compound  symmetry  system  method  remark  result
InGaZnO4  P2/m  S on O's site, Ga and Zn ordered in rows, charge +1, spin 1/2, on the O site with 2 Ga and 2 Zn at a mean 2.03 Å, about Cs symmetry, nucleus: In with 6 O at 2.14 to 2.24 Å, 4.64 Å from the atom with the most spin, mean of 2 alike  PBEsol on HSE06 geometries  this charge is never the stable one; the isotropic part lacks core polarization  isotropic ¹¹⁵In hyperfine coupling a -22.3 MHz; axial ¹¹⁵In hyperfine coupling b (A∥ = a + 2b) 0.85 MHz
a free-standing (111) film of 5 cation layers cut from cubic P-43m HfO2  -  with 1 HF taken up on each face per 44 Å² cell  r2SCAN on r2SCAN+rVV10 geometries  not checked against measurements  energy of the crystal that it was cut from relative to the bulk monoclinic (P21/c) phase 176.4 meV per cation
amorphous SiO₂ film surface with an areal OH density of 4.1/nm²  -  RuO4 adsorbed on a full inhibitor layer of HCOOH (bound by HCOOH + OH* → CHO2* + H2O; 4.1 per nm²), less one molecule per cell,, in-plane cell area 1.45 nm², pressure of the gas 10 Pa  transition-state theory on r2SCAN+rVV10  not checked against measurements; one patch of a glass that a learned potential made; the slab has a lower form; with estimated vibrations  log10 of the equilibrium fractional coverage by the intact molecule, ignoring reactions (250 °C) -5.3
cyclo[CCCH₂CH₂CHCHCH₂CH₂](ads) + O(ads) → cyclo[CCCH₂CH₂CHCHCH₂CH](ads) + OH(ads) on Ru(0001)  -  -  rev-vdW-DF2  this method missed its lab check  activation barrier from the separately adsorbed reactants 1.41 eV